Q: What does HSE06 + one-dimensional multiphonon theory give for the Y$_{\mathrm{Si}}$ defect in zinc-blende Si$_{0.5}$Ge$_{0.5}$ (ordered-alloy cell, N↑ − N↓ equivalent to 1 μB with defect charge 0 and 0 μB with defect charge -1) (remark: from an extrapolated curve; such values missed their lab check badly, and real capture can be far faster)?
A: The direct multiphonon-emission cross section for valence-band hole capture at 150 K, q = -1 is 2.5e-14 cm² and the direct multiphonon-emission cross section for valence-band hole capture at 450 K, q = -1 is 2.8e-14 cm².